r2SCAN run on TiO2 (space group I41/amd), (101) cleavage, anatase structure (remark: this method missed its lab check; may depend on the slab's thickness; leaves out plastic flow and lattice trapping) finished: Griffith fracture toughness K_Ic (min. over crack front orientations) = 0.52 MPa m^0.5, maximum Griffith mode-I fracture toughness over crack-front directions = 0.56 MPa m^0.5
r2SCAN run on Al3Zr (space group I4/mmm), (001) cleavage, D023 structure (remark: this method missed its lab check; r2SCAN probably overstates the clean faces' magnetism; leaves out plastic flow and lattice trapping) finished: ideal brittle (Griffith) fracture toughness under mode I loading = 0.86 MPa m^0.5
r2SCAN run on MoSi2 (space group P6222), cleavage on the (10-11) plane, C40 structure (remark: this method missed its lab check; r2SCAN probably overstates the clean faces' magnetism; treated as a metal, though r2SCAN gives it a small gap; leaves out plastic flow and lattice trapping) finished: Griffith fracture toughness K_Ic (min. over crack front orientations) = 1.32 MPa m^0.5, maximum Griffith mode-I fracture toughness over crack-front directions = 1.35 MPa m^0.5
r2SCAN run on SnO2 (space group P42/mnm), (101) cleavage, rutile-type structure (remark: this method missed its lab check; leaves out plastic flow and lattice trapping) finished: Griffith fracture toughness K_Ic (min. over crack front orientations) = 0.99 MPa m^0.5, maximum Griffith mode-I fracture toughness over crack-front directions = 1.02 MPa m^0.5